Calculated properties

Calculations on the (1 1 1) surface of L12 PtCu3 (thickness t = 8.6 Å) with GGA-PBE yield a vacuum work function of 4.97 eV.